Calculated properties

- the gas-phase protolysis Ir(cod)Cp + HCl → Ir(cod)Cl + CpH, cod: 1,5-cyclooctadiene: ωB97M-V on a saddle from the learned potential OrbMol-v2 (remark: not checked against measurements; DFT didn't confirm this saddle) transition-state electronic energy relative to the separated reactants (singlet path) 97.5 kJ/mol